DFT results

## AuIn2Se4 [No. 82]
r2SCAN+rVV10 results
band center ε_4p − E_F of occupied Se states: -2.62 eV

## Sc4Hf3NbN8 [No. 166]
r2SCAN results
remark: metallic, and in good metals electrons carry most of the heat
K/G: 1.35
v_l: 7.65 km/s
shear-wave speed c_s: 4.67 km/s
mean sound speed: 5.16 km/s
Debye temperature θ_D: 683 K
minimum lattice thermal conductivity κ_min: 1.9 W/mK

## La2PtCu3Al4 [No. 115]
r2SCAN results
hyperbolic window width: 0.00 eV
average imaginary part of the interband relative permittivity (800–2500 nm): 35

## Rb2Sc2PaSe6 [C2/m]
r2SCAN+rVV10 results
on-site magnetic moment m_Pa: 0.95 μB

## Cs2ScPu3O12 [No. 166]
r2SCAN results
enthalpy of formation: -2.70 eV per atom

## Sc4Ag3 [I4/mmm]
r2SCAN results
number of electrons in occupied 3d states per Sc atom: 1.9
band center ε_3d − E_F of occupied Sc states: -1.22 eV
number of electrons in occupied 4d states per Ag atom: 9.8
band center ε_4d − E_F of occupied Ag states: -5.20 eV

## CeFeSiN [No. 129]
r2SCAN results
mean atoms-in-molecules (AIM) charge on Ce: 1.74 e
mean atoms-in-molecules (AIM) charge on Fe: -0.02 e
mean atoms-in-molecules (AIM) charge on Si: 0.31 e
mean atoms-in-molecules (AIM) charge on N: -2.03 e

## BaAuCmSe3 [No. 63]
r2SCAN+rVV10 shifted to the HSE06 gap results
calculated E_onset − E_g: 0.27 eV
photon energy hν at the 10 per micron onset of direct absorption: 2.94 eV
α_dir(589 nm): 0.00 per μm
limiting efficiency of a 0.5-micrometre-thick solar cell based on the direct absorption spectrum: 14.8 %

## C6H18N2O6P2 [P21/c]
r2SCAN+rVV10 results
electron effective mass m_e* at 5° from a: 0.91 m_0
b-axis electron effective mass: 1.1 m_0
electron effective mass m_e* at 5° from the (001) normal: 1.2 m_0

## Cu2ZrSeS2 [No. 12]
r2SCAN results
ΔE_hull: 6 meV/atom
atomisation energy per atom: 4.63 eV per atom
calculated density: 5.18 g/cm3

## DyNiC2 [No. 38]
r2SCAN results
perceptual lightness L*: 69
color coordinate a*: 3
yellowness (b*): 8
CIE 1976 a,b chroma: 9

## YMo2B6 [No. 71]
r2SCAN results
B_0: 243 GPa

## Ti2IrIn [No. 123]
r2SCAN results
electronic density of states at the Fermi level N(E_F): 0.83 per eV per atom

## LiFeBr3 [No. 40]
HSE06 results
calculated bandgap: 3.81 eV

## YSc5S6 [No. 12]
r2SCAN results
Y 4d partial density of states at the Fermi level per eV per Y atom: 0.62
Sc 3d partial density of states at the Fermi level per eV per Sc atom: 0.89
S 3p partial density of states at the Fermi level per eV per S atom: 0.067

## Ti6CuAl [No. 187]
r2SCAN results
net magnetic moment μ: 0.00 μB per atom

## C23H28N2O5 [No. 5]
r2SCAN+rVV10 results
number of electrons in occupied 2p states per C atom: 2.8
normalized first moment of the occupied C 2p projected density of states about the VBM: -4.78 eV
number of electrons in occupied 1s states per H atom: 0.7
normalized first moment of the occupied H 1s projected density of states about the VBM: -5.43 eV
number of electrons in occupied 2p states per O atom: 4.5
normalized first moment of the occupied O 2p projected density of states about the VBM: -3.79 eV

## LaIr2O6 [No. 162]
r2SCAN results
density-of-states mass of conduction electrons: 5.0 m_0
300 K effective density of conduction-band states N_C: 2.8e+20 cm^-3
CB1–CB2 separation within the CBM spin channel: 0.17 eV
m_h*: 3.3 m_0
hole DOS effective mass: 9.3 m_0
effective density of states in the valence band at room temperature: 7.1e+20 cm^-3

## La2Ir2Sn [No. 15]
r2SCAN results
average imaginary part of the interband relative permittivity (800–2500 nm): 32

## La2Pd4AgAs3 [P-4m2]
r2SCAN results
reflectance at a wavelength of 450 nm: 45 %
reflectance at a wavelength of 550 nm: 43 %
reflectance at a wavelength of 633 nm: 43 %
reflectance at a wavelength of 650 nm: 44 %

## Na2LiLaBr6 [No. 146]
r2SCAN+rVV10 results
size of the La NMR quadrupolar coupling C_Q: 2.01 MHz
La NQR frequency ν_NQR (highest line): 0.432 MHz

## KPdCmO3 [No. 12]
r2SCAN shifted to the HSE06 gap results
calculated E_onset − E_g: 0.31 eV
photon energy hν at the 10 per micron onset of direct absorption: 3.41 eV
α_dir(589 nm): 0.00 per μm
limiting efficiency of a 0.5-micrometre-thick solar cell based on the direct absorption spectrum: 9.3 %

## BaAgIn2 [No. 160]
r2SCAN results
small-sphere absorption in water over the 400–700 nm range: 17 μm²/μm³
small-sphere absorption in water over the 700–1350 nm range: 7.6 μm²/μm³

## Ba4Ag [Fdd2]
r2SCAN results
ħω_p: 1.38 eV
root-mean-square Fermi velocity: 2.40 ×10⁵ m/s
resistivity–mean free path product (ρλ): 68.8 ×10⁻¹⁶ Ω m²
smallest principal plasma frequency: 1.17 eV
largest principal value of ω_p: 1.71 eV
product of bulk resistivity and mean free path (ρ_0λ) along the optimal axis: 47.1 ×10⁻¹⁶ Ω m²

## Mg2Cu3Zn [No. 194]
r2SCAN results
minimum Cu–Cu interatomic distance: 2.44 Å
nearest-neighbour Cu–Zn distance: 2.48 Å
nearest-neighbour Mg–Cu distance: 2.86 Å

## CaIrIn4 [Pmma]
r2SCAN results
real part ε_1 of the complex permittivity for 633 nm light: 2.6
ε″(633 nm): 35

## NiIrCuGa [Pmmm]
r2SCAN results
hyperbolic window width: 0.00 eV
average imaginary part of the interband relative permittivity (800–2500 nm): 39

## AgReBr6 [No. 148]
r2SCAN+rVV10 results
mean Ag Bader volume: 19.1 Å3
mean Re Bader volume: 14.5 Å3
mean Br Bader volume: 30.0 Å3

## Sr2MnS3 [No. 62]
r2SCAN results
mean-field transition temperature T_MF: 235 K
Θ_CW: -284 K
total magnon bandwidth W_mag: 27 meV

## Ta4SiP [No. 124]
r2SCAN results
average imaginary part of the interband relative permittivity (800–2500 nm): 35

## YBiMg2O6 [No. 146]
r2SCAN results
enthalpy of formation: -2.49 eV per atom

## K2MgPb [No. 63]
HSE06 results
calculated band gap including spin-orbit coupling: 0.00 eV